Calculated properties

With r²SCAN, we obtain for an In atom (bonded to 5 O and 1 H; to 6 O without the defect; 2.44 Å from the defect) at interstitial H (charge -1; as H on metal; nearest metals Zn at 1.7 Å, Zn at 2.0 Å, In at 2.4 Å, In at 2.8 Å and Ga at 3.6 Å) in amorphous In-Ga-Zn oxide (In:Ga:Zn = 2:3:1) (remark: not checked against measurements; a learned potential made the glass; usually not the lowest form at this charge; includes a lasting rearrangement of the glass; without the cell's charged background, about 0.2 eV higher per unit of positive charge; with the core hole its sign may differ) an initial-state In 1s binding-energy shift (relative to its element's mean in the defect-free film) of 0.28 eV and an initial-state In 1s binding-energy shift (relative to the same atom without the defect) of 0.25 eV.
Calculations on an In atom (neighbours O at 2.13, 2.15, 2.18, 2.36 and 2.41 Å; H at 1.84 Å; nearest metal In at 3.00 Å; 1.84 Å from the defect) at an O vacancy holding one H (charge -1; as H on metal; the missing O was bonded to 3 In; nearest metals In at 1.8 Å, In at 2.2 Å, In at 2.2 Å, In at 2.9 Å and In at 3.6 Å) in amorphous phase of In-Ga-Zn-O with 10:1:1 cation stoichiometry with r²SCAN (remark: not checked against measurements; a learned potential made the glass; it may ionize in a larger cell; metals trap two of the electrons, and in HSE06 such forms are almost never as stable as charge +1; without the cell's charged background, about 0.2 eV higher per unit of positive charge; with the core hole its sign may differ) yield an initial-state In 1s binding-energy shift (relative to its element's mean in the defect-free film) of 0.29 eV and an initial-state In 1s binding-energy shift (relative to the same atom without the defect) of 0.01 eV.
Calculations on an In atom (neighbours O at 2.06, 2.07, 2.14, 2.19 and 2.23 Å; nearest metal Zn at 3.04 Å; 2.48 Å from the defect) at an O vacancy (charge +2; the missing O was bonded to 3 In; nearest metals In at 2.0 Å, In at 2.5 Å, In at 3.4 Å, In at 3.5 Å and In at 3.7 Å) in amorphous ternary oxide containing indium and zinc in a mole ratio of 2 to 1 with r²SCAN (remark: not checked against measurements; a learned potential made the glass; without the cell's charged background, about 0.2 eV higher per unit of positive charge; with the core hole its sign may differ) yield an initial-state In 1s binding-energy shift (relative to its element's mean in the defect-free film) of 0.19 eV and an initial-state In 1s binding-energy shift (relative to the same atom without the defect) of 0.50 eV.
With r²SCAN, we obtain for an In atom (bonded to 5 O; 2.52 Å from the defect) at interstitial H (charge -1; as a hydroxyl; nearest metals Ga at 2.4 Å, In at 2.5 Å, In at 2.6 Å, In at 2.6 Å and In at 2.9 Å) in amorphous ternary oxide containing indium and gallium in a mole ratio of 2 to 1 (remark: not checked against measurements; a learned potential made the glass; it may ionize in a larger cell; metals trap two of the electrons, and in HSE06 such forms are almost never as stable as charge +1; without the cell's charged background, about 0.2 eV higher per unit of positive charge; with the core hole its sign may differ) an initial-state In 1s binding-energy shift (relative to its element's mean in the defect-free film) of 0.12 eV and an initial-state In 1s binding-energy shift (relative to the same atom without the defect) of 0.16 eV.
With r²SCAN, we obtain for an In atom (bonded to 5 O; 2.83 Å from the defect) at interstitial H (charge -1; as a hydroxyl; nearest metals In at 2.5 Å, In at 2.6 Å, In at 2.8 Å, In at 2.9 Å and In at 3.0 Å) in glassy In2O3 (remark: not checked against measurements; a learned potential made the glass; it may ionize in a larger cell; metals trap two of the electrons, and in HSE06 such forms are almost never as stable as charge +1; includes a lasting rearrangement of the glass; without the cell's charged background, about 0.2 eV higher per unit of positive charge; with the core hole its sign may differ) an initial-state In 1s binding-energy shift (relative to its element's mean in the defect-free film) of 0.17 eV and an initial-state In 1s binding-energy shift (relative to the same atom without the defect) of 0.57 eV.
Calculations on an In atom (bonded to 6 O; 2.65 Å from the defect) at interstitial H (charge -1; as H on metal; nearest metals Zn at 1.7 Å, Ga at 1.8 Å, In at 2.6 Å, Ga at 3.0 Å and Zn at 3.0 Å) in amorphous phase of In-Ga-Zn-O with 2:1:3 cation stoichiometry with r²SCAN (remark: not checked against measurements; a learned potential made the glass; usually not the lowest form at this charge; without the cell's charged background, about 0.2 eV higher per unit of positive charge; with the core hole its sign may differ) yield an initial-state In 1s binding-energy shift (relative to its element's mean in the defect-free film) of -0.27 eV and an initial-state In 1s binding-energy shift (relative to the same atom without the defect) of -0.04 eV.
With r²SCAN, we obtain for an In atom (bonded to 6 O; 3.34 Å from the defect) at interstitial H (charge +1; as a hydroxyl; nearest metals Ga at 2.6 Å, In at 2.6 Å, In at 2.8 Å, In at 3.0 Å and In at 3.3 Å) in amorphous In-Ga-Zn oxide (In:Ga:Zn = 4:1:1) (remark: not checked against measurements; a learned potential made the glass; the structure isn't a minimum in HSE06; includes a lasting rearrangement of the glass; without the cell's charged background, about 0.2 eV higher per unit of positive charge; with the core hole its sign may differ) an initial-state In 1s binding-energy shift (relative to its element's mean in the defect-free film) of -0.26 eV and an initial-state In 1s binding-energy shift (relative to the same atom without the defect) of 0.19 eV.
Calculations on an In atom (neighbours O at 2.05, 2.06, 2.15, 2.15 and 2.24 Å; nearest metal In at 3.20 Å; 2.44 Å from the defect) at an O vacancy (charge +2; the missing O was bonded to 2 In and 2 Zn; nearest metals Zn at 2.3 Å, In at 2.4 Å, In at 2.4 Å, Zn at 2.7 Å and In at 3.8 Å) in amorphous ternary oxide containing indium and zinc in a mole ratio of 5 to 1 with r²SCAN (remark: not checked against measurements; a learned potential made the glass; without the cell's charged background, about 0.2 eV higher per unit of positive charge; with the core hole its sign may differ) yield an initial-state In 1s binding-energy shift (relative to its element's mean in the defect-free film) of 0.44 eV and an initial-state In 1s binding-energy shift (relative to the same atom without the defect) of 0.72 eV.
Calculations on an In atom (bonded to 4 O and 1 H; to 5 O without the defect; 1.99 Å from the defect) at interstitial H (charge -1; as H on metal; nearest metals Zn at 1.7 Å, In at 2.0 Å, Ga at 3.0 Å, In at 3.3 Å and Zn at 3.4 Å) in amorphous phase of In-Ga-Zn-O with 3:2:1 cation stoichiometry with r²SCAN (remark: not checked against measurements; a learned potential made the glass; usually not the lowest form at this charge; includes a lasting rearrangement of the glass; without the cell's charged background, about 0.2 eV higher per unit of positive charge; with the core hole its sign may differ) yield an initial-state In 1s binding-energy shift (relative to its element's mean in the defect-free film) of 0.36 eV and an initial-state In 1s binding-energy shift (relative to the same atom without the defect) of 0.02 eV.